Computed values

tetragonal intermetallic Ca2Au2Pb (P4/mbm, No. 127), In_Pb defect, 1 in 6 | LDA | lattice constant a 7.828 Å | lattice constant c 3.752 Å | mean distance from the doped site to its 14 nearest neighbours 3.382 Å | change in volume per atom -0.457 %
trigonal S1 Se1 W1 (P-3m1, No. 164), free-standing 2D crystal, 1 layer | RPBE (remark: doubtful) | ionization energy 4.92 eV
orthorhombic intermetallic AuGa(100) surface (Pnma, No. 62), 15.5 Å film | LDA | work function 4.65 eV
PbS, sheet | GGA-PBE | hole mass (harmonic mean over directions) 0.308 m_e
monoclinic Hf2 O3 S5 Sn2 (Cm, No. 8) | r²SCAN (remark: doubtful: the cell and its end members may not have kept one structure) | energy of mixing from HfSnO4 and HfSnS4 in the P-421m structure 106.3 meV/atom
cubic intermetallic Ta3Ga (Pm-3n, No. 223) | PBEsol+SOC | density of states within about 0.4 eV of the Fermi level 1.205 states/eV per atom
In2GeSiO7 (Cm), Ga substituting for In, 1 in 8 | HSE03 | calculated widest gap near the Fermi level 3.753 eV | calculated gap between filled and empty levels 3.753 eV
trigonal C1 Mo2 N3 Ta1 W1 (P3m1, No. 156) | r²SCAN | volume 10.3 Å³/atom
marcasite-type RuSb2 (Pnnm), neutral Ru-on-Sb antisite, under +0.8% of biaxial strain in the (001) plane, 24-atom cell | GGA-PBE | mean outward shift of the defect site's first shell of neighbours -0.164 Å | largest shift of a host atom 0.284 Å
monoclinic Al2 As1 Ga4 N3 P2 (C2, No. 5) | GGA-PBE (remark: doubtful: the gap is so narrow that the bands may be inverted) | mean electron effective mass 0.09 m_e
tetragonal intermetallic Fe12Pt3Pd (I4/mmm, No. 139), V_Pt (q = 0) defect (site 2 of 2), 32-atom cell | r²SCAN | density of states within about 0.4 eV of the Fermi level 0.836 states/eV per atom | spin polarisation near the Fermi level -70.57 % | net spin moment of the cell 72.42 μB | largest spin moment on one atom 3.029 μB
AlSb (F-43m), (110) surface, 8.7 Å film | PBEsol+D3 | calculated smallest direct gap 1.159 eV; vs measured: bulk AlSb (F-43m): smallest direct gap = 2.15 eV
monoclinic ordered Ga0.5Al0.5B2N3 (Cm, No. 8), V_N (q = 0) defect (site 6 of 6), 36-atom cell, from the pure elements | LDA (remark: doubtful: it includes the strain energy of another functional's geometry) | formation energy 5.63 eV
monoclinic ordered Hf0.5Zr0.5S2 (C2/m, No. 12), free-standing 2D crystal, 2 layers | HSE06@PBE | calculated smallest direct gap 2.135 eV
tetragonal calcium beryllium zinc germanide CaBeZnGe2 (P4/nmm, No. 129) | LDA | formation energy -0.38 eV/atom
orthorhombic Hg1 O4 S1(100) surface (Pmn21, No. 31), 6.6 Å film | GGA-PBEsol | electron affinity 5.69 eV